Simulation summary

crystal & symmetry & method & remark & m$_{h}$* (harmonic average over directions) [mₑ] \\
\hline
tetragonal KNaSe & #129 & HSE & doubtful & 1.357 \\